Simulation summary

- Cu2MnGeS2Te2 (space group C2): SevenNet-l3i5 (machine-learned potential) average volume per atom 23 A^3/atom